First-principles data

formula & system & theory & remark & result \\
\hline
a free-standing (112) film of 16 cation layers cut from tetragonal (P42/nmc) Hf0.5Zr0.5O2 & indexed on a 3.6 × 3.6 × 5.2 Å cell, Hf and Zr in alternate planes, bare & r²SCAN+rVV10 & not checked against measurements; it may have no barrier to the lower form; only metastable & spacing between cation layers 7 and 8 (counted from the surface, mean of both faces) 1.812 Å; spacing between cation layers 8 and 9 (counted from the surface, mean of both faces) 1.809 Å \\
freestanding (101)-oriented ZrO₂ thin film 12 cation layers thick, cut from the ferroelectric orthorhombic Pca2_1 phase & polarized along c, with F⁻ adsorbates on the positive surface and fluorine substituted for oxygen on the negative, each at a coverage of 1 per 37 Å² & r²SCAN+rVV10 & not checked against measurements & spacing between cation layers 7 and 8 (counted from the polarization's positive face) 1.825 Å; spacing between cation layers 8 and 9 (counted from the polarization's positive face) 1.842 Å; spacing between cation layers 9 and 10 (counted from the polarization's positive face) 1.800 Å; spacing between cation layers 10 and 11 (counted from the polarization's positive face) 1.937 Å; spacing between cation layers 11 and 12 (counted from the polarization's positive face) 1.655 Å \\
freestanding (001)-oriented HfO₂ thin film 8 cation layers thick, cut from the ferroelectric orthorhombic Pca2_1 phase & polarized along c, with F⁻ adsorbates on the positive surface and fluorine substituted for oxygen on the negative, each at a coverage of 1 per 26 Å² & r²SCAN+rVV10 & not checked against measurements & spacing between cation layers 7 and 8 (counted from the polarization's positive face) 2.494 Å \\